## SnZn4Se5 (Imm2), under biaxial strain of +1% in the (001) plane
PET-OMat-S (machine-learned potential) results
average volume per atom: 26.3 Å³/atom

## Li2BaSbP (I4mm)
PBEsol results
average volume per atom: 22.6 Å³/atom

## Na2Li2ZrO4 (C2/m)
r²SCAN results
average volume per atom: 12.0 Å³/atom

## PbSnSSe (R3m)
r²SCAN results
average volume per atom: 27.0 Å³/atom

## PbCdSn2Se4 (P2/m)
BEEF-vdW results
average volume per atom: 28.3 Å³/atom

## CsNa2BiBr6 (R3)
PET-OMat-S (machine-learned potential) results
average volume per atom: 37.4 Å³/atom

## Ba2AuIn3 (Cm), under biaxial strain of -1.5% in the (001) plane
r²SCAN results
average volume per atom: 30.6 Å³/atom

## ScInS2 (P63/mmc), under biaxial strain of -4.5% in the (0001) plane
PET-OMAD-S (machine-learned potential) results
average volume per atom: 20.0 Å³/atom